DFT results

Q: What does r2SCAN+rVV10 give for a substrate-free Hf0.5Zr0.5O2 film with a thickness of 8 cation layers, cut parallel to the (011) plane of the polar Pca21 crystal (polar axis c, Hf and Zr in alternate planes, at -3% biaxial strain, with 1 × (OH⁻ added on the positive face and H⁺ added on the negative face) per 35 Å² cell) (remark: not checked against measurements)?
A: The avg. cation Bader charge, cation layer no. 1 from positive polar face is 2.61 e, the avg. cation Bader charge, cation layer no. 2 from positive polar face is 2.64 e, the avg. cation Bader charge, cation layer no. 3 from positive polar face is 2.66 e, the avg. cation Bader charge, cation layer no. 4 from positive polar face is 2.66 e, the avg. cation Bader charge, cation layer no. 5 from positive polar face is 2.66 e and the avg. cation Bader charge, cation layer no. 6 from positive polar face is 2.66 e.

Task: estimate the r2SCAN+rVV10 result for a free-standing (210) slab of antipolar orthorhombic (Pbca) ZrO2 with 5 cation layers (clean slab, indexed to a 10.1 × 5.3 × 5.1 Å bulk cell) (remark: not checked against measurements).
Answer: average net cation charge from Bader analysis in cation layer 1, counted from the termination with the higher vacuum level 2.59 e, average net cation charge from Bader analysis in cation layer 2, counted from the termination with the higher vacuum level 2.66 e, average net cation charge from Bader analysis in cation layer 3, counted from the termination with the higher vacuum level 2.68 e, average net cation charge from Bader analysis in cation layer 4, counted from the termination with the higher vacuum level 2.66 e and average net cation charge from Bader analysis in cation layer 5, counted from the termination with the higher vacuum level 2.59 e

Q: What does r2SCAN+rVV10 give for a free-standing (100) slab of antipolar orthorhombic (Pbca) HfO2 with 6 cation layers (H2O adsorbed on both surfaces at 4 per 26 Å² each, indexed to lattice parameters 10.0, 5.2 and 5.0 Å) (remark: not checked against measurements)?
A: The average cation Bader charge in cation layer 1 from the surface (averaged over both surfaces) is 2.66 e, the average cation Bader charge in cation layer 2 from the surface (averaged over both surfaces) is 2.66 e and the average cation Bader charge in cation layer 3 from the surface (averaged over both surfaces) is 2.66 e.

Q: What does r2SCAN+rVV10 give for a suspended 6-cation-layer-thick TiO2 membrane cut parallel to the (112) plane of anatase (I41/amd) (with 3 adsorbed H2O per face in a 29 Å² surface unit cell) (remark: not checked against measurements)?
A: The average cation Bader charge in cation layer 1 from the surface (averaged over both surfaces) is 2.32 e, the average cation Bader charge in cation layer 2 from the surface (averaged over both surfaces) is 2.36 e and the average cation Bader charge in cation layer 3 from the surface (averaged over both surfaces) is 2.36 e.